Calculated properties

When Sc at the Ga position paired with As at the N position in wurtzite gallium nitride (charge +2, spin 1, about Cs symmetry, nucleus: Sc with 4 N at 2.04 to 2.26 Å, 1 As at 2.52 Å and 3 Ga at 2.73 Å, part of the defect, 2.52 Å from the atom with the most spin) is calculated with PBEsol on HSE06 geometries (remark: transition-metal guests' couplings missed their lab check), the ⁴⁵Sc isotropic hfc constant is -8.48 MHz and the (A$_{∥}$ − a$_{iso}$)/2 for the ⁴⁵Sc nucleus is -0.86 MHz.

We ran rev-vdW-DF2 on NO adsorbed on Rh(111) precovered with 1.9 (EtCp) per nm² (1.57 nm² cell) (remark: this method missed its lab check on clean surfaces) and found that its binding energy to the surface (negative if bound) is -2.82 eV.

When H transfer to the surface (Si$_{3}$H$_{8}$* → SiH$_{3}$SiH$_{2}$SiH$_{2}$* + H*) on the Si-terminated NbSi$_{2}$(10$\bar{1}$2) slab with a preadsorbed F layer of 16.3 atoms nm⁻² (lateral cell area: 1.53 nm²) is calculated with optB88-vdW//rev-vdW-DF2 (remark: the same calculation in rev-vdW-DF2 missed its lab check on clean surfaces' barriers; the layer has a lower arrangement that the search missed; the barrier may be far too high, as the path may not begin at the reactant's lowest pose; the surface itself rearranges; counts from the reactant's rearranged layer; the top may be too high, as its layer is in a higher form than the reactant's; may include a further rebuilding of the surface), the apparent activation barrier, referenced to the gas-phase reactant is 1.48 eV.

We ran r2SCAN+rVV10//rev-vdW-DF2 on the reaction Ru(dmbd)(CO)3* → Ru(dmbd)(CO)2* + CO* on Al/Ru-terminated RuAl(110) (dmbd: 2,3-dimethylbutadiene) (remark: this method puts whole depositions too far uphill; the slab's lower magnetic state isn't used) and found that its ΔE$_{rxn}$ (species adsorbed separately) is -1.40 eV.

We ran r2SCAN with HSE06 band edges on Er at the C position in silicon carbodiimide nitride [Aea2] (remark: the carriers may be the host's own; such peaks were too low in GaN; this method missed its lab check on levels) and found that its emission peak energy for radiative electron capture in charge state 0 is 1.71 eV.

When Ti at the Hf position paired with F at the O position in monoclinic hafnia (charge -1, spin 1, on the O site with 3 Hf at a mean 2.08 Å, about C1 symmetry, nucleus: Hf with 7 O at 2.06 to 2.25 Å, 4.0 Å from the atom with the most spin) is calculated with HSE06 (remark: hardly checked against measurements for such a metal; the isotropic part lacks core polarization), the isotropic hyperfine coupling constant of ¹⁷⁷Hf is 2.53 MHz and the ¹⁷⁷Hf anisotropic hyperfine parameter b (A∥ = a + 2b) is 0.21 MHz.

When diamond(111), with one H on each top C atom, after adsorbing 1.1 HF per nm² (A = 0.88 nm² per surface cell) is calculated with r2SCAN+rVV10 (remark: a rebuilt layer, which a real surface needn't reach; from a provisional projection; this coverage is unstable against its neighbours, or a lower structure was missed), the avg. ICOHP (C–C back bonds, intact), before modification, surface C binding 1 added F is -10.78 eV and the mean ICOHP of the intact C–C back bonds after modification, for surface C bonded to 1 added F is -10.27 eV.

We ran HSE06 on r2SCAN geometries on a Ga atom (bonded to 4 O; 3.73 Å from the defect) at interstitial H (charge -1; as H on metal; nearest metals Ga at 1.7 Å, In at 1.9 Å, In at 2.3 Å, Zn at 3.2 Å and Ga at 3.5 Å) in amorphous 3:1:2 indium-gallium-zinc oxide (remark: such values missed their lab check; a learned potential made the glass; usually not the lowest form at this charge; the sign means little, as η is near 1) and found that its gallium-71 quadrupolar coupling C_Q is -8.5 MHz.

When the band of the rock of CH3 bonded to three Mo (the higher in wavenumber of 2 such; one mode per cell) at the reacting site before the step Me* + H* → CH4 (earlier: CH4 dissociates at a bond to H) on Mo(110) (clean) (A$_{cell}$ = 1.1 nm²) is calculated with GGA-PBEsol (remark: such values missed their lab check in r2SCAN+rVV10), the vibrational frequency in the harmonic approximation is 579 cm⁻¹.

We ran r2SCAN molecular dynamics on one impact of a neutral 15 eV Ar atom on rearranged form of amorphous Si3N4 with F and NH (incident along the normal, aimed at a point 0.1 Å from the highest Si atom, on a line that passes 0.69 Å from F 0.6 Å above the top and 0.10 Å from Si 0.8 Å below the top, slab at 0 K, depths below the host's highest atom, negative above it) (remark: one trajectory, not a mean; a learned potential made the glass) and found that its depth coordinate of the projectile at time 58.3 fs is -0.88 Å, its depth coordinate of the projectile at time 88.3 fs is -0.91 Å, its depth coordinate of the projectile at time 110.8 fs is -1.23 Å, its depth coordinate of the projectile at time 131.8 fs is -1.61 Å, its depth coordinate of the projectile at time 173.8 fs is -2.45 Å and its depth coordinate of the projectile at time 194.8 fs is -2.88 Å.

When a Zn atom (bonded to 4 O; 3.41 Å from the defect) at an O vacancy (charge 0; the missing O was bonded to 1 In and 2 Zn; nearest metals Zn at 1.6 Å, Zn at 1.6 Å, In at 1.9 Å, Zn at 3.3 Å and Zn at 3.4 Å) in amorphous In-Zn oxide (In:Zn = 1:2) is calculated with HSE06 on r2SCAN geometries (remark: such values missed their lab check; a learned potential made the glass), the ⁶⁷Zn quadrupole coupling constant (C_Q) is -27.9 MHz.

We ran r2SCAN molecular dynamics on the recoil ejection of Ti from the surface of bare TiN(111), ending in Ti (outermost Ti atom with 3 Ti-N bonds to the surface, 7.34 eV recoil along the outward surface normal, 0.93 nm² cell, 0 K, single trajectory) and found that its site-projected magnetic moment of the Ti (atomic spheres) at 93.53 fs is 2.35 μB, its site-projected magnetic moment of the Ti (atomic spheres) at 113.18 fs is 2.39 μB and its site-projected magnetic moment of the Ti (atomic spheres) at 138.44 fs is 2.41 μB.

When the band of the umbrella of CH3 bonded to Si (3 modes per cell) at the reacting site after the step SiHMe3 → SiMe3* + H* on Ir(111) (clean) (A$_{cell}$ = 1.0 nm²) is calculated with r2SCAN+rVV10 (remark: such values missed their lab check in r2SCAN+rVV10; the product may have lower forms), the harmonic frequency ω of the band's lowest-frequency mode is 1244 cm⁻¹ and the highest harmonic frequency in the band is 1257 cm⁻¹.

We ran ωB97M-V//ωB97X-D3(BJ) on gaseous Pt(OH)(dmap) (name: (1-dimethylamino-2-propoxo)(hydroxo)platinum) and found that its triplet energy relative to the singlet (without ZPE) is 0.42 eV.

We ran r²SCAN on an In atom (bonded to 6 O at 2.16 to 2.23 Å) in amorphous ternary oxide containing indium and zinc in a mole ratio of 2 to 1 (melt-quench model no. 5, without defects) (remark: such values missed their lab check, which had only other elements; a learned potential made the glass) and found that its ¹¹⁵In NQCC (C_Q) is -130 MHz and its η$_{Q}$ is 0.32.

We ran r²SCAN on a Zn atom (neighbours O at 1.93, 1.94 and 1.96 Å; H at 1.70 Å; nearest metal In at 2.96 Å; 1.7 Å from the defect) at interstitial H (charge -1; as H on metal; nearest metals Zn at 1.7 Å, In at 1.9 Å, Zn at 2.5 Å, Ga at 2.9 Å and In at 3.2 Å) in amorphous In-Ga-Zn oxide (In:Ga:Zn = 5:1:3) (remark: not checked against measurements; a learned potential made the glass; usually not the lowest form at this charge; without the cell's charged background, about 0.2 eV higher per unit of positive charge; with the core hole its sign may differ) and found that its initial-state chemical shift of the Zn 1s binding energy from its mean in the defect-free film is 0.46 eV and its defect-induced initial-state shift in the Zn 1s binding energy of the same atom is -0.01 eV.

When substitutionally Ge-doped MgZnO$_{2}$ (Pmc21, 6.25% of Zn sites, 1.3×10²¹ cm⁻³) (ordered (non-random) alloy, ordered array of neutral dopants, undoped-host r2SCAN cell, site point group Cs, SOC off) is calculated with TASK on r2SCAN geometries (remark: not checked against measurements; another form is close in energy, and other methods may prefer it), the CB velocity ratio (doped/undoped, corrected for zone folding, at the E$_{F}$ expected for 1 e⁻ per dopant) is 0.92, the spectral weight of the unfolded conduction band at the level corresponding to one electron per dopant is 79 %, the fraction of conduction-band weight on germanium at the level one electron per dopant would fill to is 3.6 % and the contribution of the replaced host atom to the conduction band before doping, at the Fermi level for one electron per dopant is 2.1 %.

We ran transition-state theory with Eckart tunneling on r2SCAN-D4//ωB97X-D3(BJ) on the gas-phase ligand exchange MoO2(acac)2 + Al(CH3)3 → MoO2(acac)(CH3) + Al(acac)(CH3)2 (acac: acetylacetonate) (remark: not checked against measurements; overstated, as the saddle lies below the reactants) and found that its log₁₀[k$_{∞}$(100 °C)/(cm³ molec⁻¹ s⁻¹)] is -14.8, its log₁₀[k$_{∞}$(200 °C)/(cm³ molec⁻¹ s⁻¹)] is -15.1, its log₁₀[k$_{∞}$(300 °C)/(cm³ molec⁻¹ s⁻¹)] is -15.2 and its log₁₀[k$_{∞}$(400 °C)/(cm³ molec⁻¹ s⁻¹)] is -15.3.

We ran r²SCAN on monoclinic (P21/c) HfO2 with Sc on 12.5% of the cation sites and W on 6.25% of the cation sites (stress-free, one quasi-random Hf26Sc4W2O64 cell) (remark: not checked against measurements) and found that its relative energy (polar Pca2_1 phase = 0) is -67.5 meV per formula unit.

We ran HSE06-D3(BJ)//r2SCAN+rVV10 on the etch step (*O)2SiF2 + CF3(g) → (*O)SiF2(CF3) + *O• (CF3• breaking the Si-O back bond, from the Si side; once the site has reacted with 1 HF) on α-cristobalite SiO2(101) with 4.9 F per nm² (1.63 nm² cell) (remark: this method missed its lab check on barriers; a lower path may exist; its electronic state is in doubt; semilocal DFT tends to lower or remove radicals' barriers) and found that its barrier height ΔE‡ above the adsorbed pre-reaction complex is 2.78 eV, its transition state energy E$_{TS}$ referenced to the free reactants is 2.65 eV, its energy barrier for the reverse reaction is 0.38 eV and its largest energy rise from any state to a later one on the reaction profile (overall barrier) is 2.78 eV.

When NiCl$_{2}$* + H* → NiCl* + HCl* on NiSi(010) (axes b < a < c) with mixed Ni/Si termination is calculated with r2SCAN+rVV10//rev-vdW-DF2 (remark: this method puts whole depositions too far uphill), the ΔE$_{rxn}$ (species adsorbed separately) is 1.21 eV.

We ran r2SCAN+rVV10 on r2SCAN geometries on cleavage along the (001) plane of dititanium nitride [P4$_{2}$/mnm] (anti-rutile-type structure, cut between atomic planes 1.51 Å apart, with Ti and N outermost on both sides) (remark: not checked against measurements; r2SCAN probably overstates the clean faces' magnetism) and found that its relaxed cleavage energy (sum over both faces, 1×1 cell) is 6.27 J/m2, its unrelaxed work of separation (both surfaces combined) is 6.79 J/m2 and its peak cohesive stress in unrelaxed cleavage, approximated by the stress at r2SCAN's peak-stress opening is 48.0 GPa.

When the F-43m phase of AlAs with Ge-for-Al substitution at 6.25% of the Al positions (doping level 1.4×10²¹ cm⁻³) (periodic charge-neutral doping, pristine r2SCAN lattice constants, SOC not included) is calculated with HSE06 on r2SCAN geometries (remark: not checked against measurements; one dopant per cell can't show mixed charge states), the free-carrier-to-dopant ratio n$_{free}$/N$_{dop}$ (carriers in host bands) is 0.00.

We ran r2SCAN+rVV10 with HSE06 band edges on B at the Te position in ordered Mg$_{0.75}$Cd$_{0.25}$Te [P$\bar{4}$3m] (alloy with ordered site occupancies) (remark: spin-orbit coupling matters here, and is left out; the host's gap may be too narrow) and found that its double acceptor level (-1/-2) above E$_{v}$ is 2.33 eV and its double acceptor level (-1/-2) below E$_{c}$ is 0.42 eV.

When the reaction O-H* + O-WCl4* → (O)2WCl3* + HCl (later ligand exchange; following O-H* + WCl5 → O-WCl4* + HCl; the grafted W is bonded to one O and one OH of the surface) on amorphous InGaZnO$_{4}$ with 6.9 OH/nm² (lateral cell area of 1.16 nm²) is calculated with RPBE//r2SCAN+rVV10 (remark: r2SCAN+rVV10 missed its lab check on barriers; may be largely strain; one patch of a glass that a learned potential made; other bonds change too; the initial surface has a lower form; the reference surface relaxed to a lower form; the saddle covers only part of the step; the starting fragment isn't quite the equation's), the activation energy barrier (E$_{a}$) is 0.28 eV.

When an As dangling bond (backed by one As, one Ga and one In) near the interface of Al2O3 on As-terminated In0.5Ga0.5As(001) (1.4 Å into the In0.5Ga0.5As from interface 2, the lower As-terminated (001) face of In0.5Ga0.5As against Al2O3, total charge 0, reaction: among the atoms of As-H + HF, a step that breaks As-H, As-H and Al-F and forms As-F and H-H) is calculated with HISS (remark: one path at one site in one model; a more direct path may be much lower; an end point may not be fully relaxed; more than one step, with one saddle converged; not checked against measurements), the E$_{TS}$ − [E(neutral passivated site) + E(HF, gas)] is 0.96 eV.

We ran DD-RSH-CAM on Sr at the Zn position in ordered Mg$_{0.25}$Zn$_{0.75}$Se [P$\bar{4}$3m] (alloy with ordered site occupancies) and found that its nearest-neighbour distance d$_{NN}$ of Sr (neighbour: Se), charge +2 is 2.86 Å, its off-center displacement of Sr (charge state +2) is 1.67 Å, its nearest-neighbour distance d$_{NN}$ of Sr (neighbour: Se), charge 0 is 2.86 Å and its off-center displacement of Sr (charge state 0) is 0.05 Å.

When surface-fluorinated rutile-type GeO$_{2}$(110) with initial F densities of 5.6 nm⁻² (terminal) and 5.6 nm⁻² (bridging), after HF adsorption to 7.5 nm⁻² (A = 1.07 nm² per surface cell) is calculated with r2SCAN+rVV10 (remark: a rebuilt layer, which a real surface needn't reach; from a provisional projection; sensitive to the slab's thickness), the baseline mean ICOHP per surviving O–Ge back bond, prior to modification, surface O that goes on to bond 1 added H is -5.60 eV and the post-modification mean ICOHP of surviving back bonds to Ge at surface O bonded to 1 added H is -5.52 eV.

We ran r²SCAN on a Zn atom (bonded to 4 O; 3.54 Å from the defect) at an O vacancy (charge +2; the missing O was bonded to 1 Ga and 3 Zn; nearest metals Ga at 1.8 Å, Zn at 2.2 Å, Zn at 2.3 Å, Zn at 2.3 Å and Zn at 3.1 Å) in amorphous ternary oxide containing gallium and zinc in a mole ratio of 1 to 2 (remark: not checked against measurements; a learned potential made the glass; without the cell's charged background, about 0.2 eV higher per unit of positive charge; with the core hole its sign may differ) and found that its initial-state chemical shift of the Zn 1s binding energy from its mean in the defect-free film is 0.14 eV and its defect-induced initial-state shift in the Zn 1s binding energy of the same atom is 0.09 eV.

When a near-interface Ge vacancy in SiO$_{2}$/Si$_{0.5}$Ge$_{0.5}$(001) (Si$_{0.5}$Ge$_{0.5}$ pseudomorphic to Si) (6.2 Å from interface 2 on the Si$_{0.5}$Ge$_{0.5}$ side, at a site with 2 Ge and 2 Si nearest neighbours) is calculated with TASK (remark: one site in one model; a nearby site is lower; a lower state of another sort isn't counted; not converged with the cell's size; the same calculation in HSE06 missed its lab check), the effective correlation energy U_eff at charge state -2 is 0.99 eV.

We ran RPBE ΔSCF on r2SCAN+rVV10 geometries on a C atom (in C6H5CoO; bonded to H, 2 C and Co; one of 5 alike) of the adsorbed product of the step CoCp(CO)2 → Co(C5H5)(CO)* + CO* on Cu(111) (clean surface) (θ = 1.14 nm⁻²) (remark: not checked against measurements; not fully relaxed in its magnetic state; the product may have lower forms) and found that its core-level C 1s binding-energy shift (relative to C bonded to H, 2 C and Co in gaseous CoCp(CO)2, after adding the adsorbate-free surface's work function) is -1.89 eV.

We ran GGA-PBEsol on bismuth- and potassium-codoped perovskite SrZrO$_{3}$, 1 Bi and 1 K for Sr per 8 formula units (minimum-energy configuration among those examined, symmetry P1, at zero applied stress) (remark: not checked against measurements; functionals give different space groups) and found that its softest optical mode frequency at Γ (40 atoms per cell, LO-TO splitting not included) is 37 cm⁻¹ and its highest zone-centre optical phonon frequency in the 40-atom cell without LO-TO splitting is 778 cm⁻¹.